Simulation summary

According to a mean-field microkinetic model on r2SCAN+rVV10//rev-vdW-DF2 (worse than guessing on published processes), thermal ALD of MoSi2 on Si-terminated hexagonal MoSi2(10-11) from Mo((CH3)3CN)2(N(CH3)2)2, then Si3H8 (doses: 10 Pa for 2 s then 100 Pa for 10 s, with 5 s purges) (remark: this model missed its lab check; growth from the precursor alone may be false; the model has no sink for the precursor's carbon, so any that stays limits growth; saturation is unsure, as dense layers rebuild the surface; no growth of MoSi2, with solid Si3N4 favoured; that may be false, as this functional puts deposition too far uphill; a gap in growth may be false, as a full layer can jam in the model) has a net Mo growth per cycle at 200 °C of 0.0060 atoms/nm², a net Si growth per cycle at 200 °C of 0.012 atoms/nm², a net Mo growth per cycle at 300 °C of 0.00 atoms/nm² and a net Si growth per cycle at 300 °C of 0.00 atoms/nm². According to a mean-field microkinetic model on optB88-vdW//rev-vdW-DF2 (worse than guessing on published processes), thermal ALD Mo2N from MoO2Br2 + H2 + NH3 (in that order) on Mo/N-terminated β-Mo2N(001) (doses: 10 Pa for 2 s then 100 Pa for 10 s then 100 Pa for 10 s, with 5 s purges) (remark: this model missed its lab check; the model lacks some of a nitride's states, so a lack of growth may be false; saturation is unsure, as dense layers rebuild the surface; no growth of Mo2N; that may be false, as this functional puts deposition too far uphill) has a net Mo growth per cycle at 100 °C of 0.00 atoms/nm², a net N growth per cycle at 100 °C of 0.00 atoms/nm², a net Mo growth per cycle at 200 °C of 0.00 atoms/nm², a net N growth per cycle at 200 °C of 0.00 atoms/nm², a net Mo growth per cycle at 300 °C of 0.011 atoms/nm² and a net N growth per cycle at 300 °C of 0.011 atoms/nm². According to a mean-field microkinetic model on optB88-vdW//rev-vdW-DF2 (worse than guessing on published processes), two-step molybdenum thermal ALD on a Mo(321) substrate with a MoO2(acac)2–Si2H6 pulse sequence (doses: 10 Pa for 2 s then 100 Pa for 10 s, with 5 s purges, acac: acetylacetonate) (remark: this model missed its lab check; every site acts as a step edge in the model; the precursor already loosens a ligand as it lands; the model has no sink for the precursor's carbon, so any that stays limits growth; saturation is unsure, as dense layers rebuild the surface; no growth of Mo, with solid SiO2 favoured; that may be false, as this functional puts deposition too far uphill) has a net Mo growth per cycle at 100 °C of 0.00 atoms/nm² and a net Mo growth per cycle at 200 °C of 0.00 atoms/nm². According to a mean-field microkinetic model on r2SCAN+rVV10//rev-vdW-DF2 (worse than guessing on published processes), the Mo5Si3 film grown by thermal ALD from sequential MoOCl4 and SiH4 exposures, in that order, on Si-terminated Mo5Si3(110) (doses: 10 Pa for 2 s then 100 Pa for 10 s, with 5 s purges) (remark: this model missed its lab check; saturation is unsure, as dense layers rebuild the surface; no growth of Mo5Si3, with solid SiO2 favoured; that may be false, as this functional puts deposition too far uphill) has a net Mo growth per cycle at 400 °C of 0.00 atoms/nm² and a net Si growth per cycle at 400 °C of 0.00 atoms/nm².